Simulation summary

compound & space group & method & shear modulus [GPa] & Young's modulus [GPa] & Poisson ratio & density [g/cm³] & hydrostatic bulk modulus [GPa] & universal anisotropy index \\
\hline
Sc3Ni6Ga2 & Im-3m & r²SCAN & 71.3 & 179 & 0.26 & 6.68 & 124 & 0.40 \\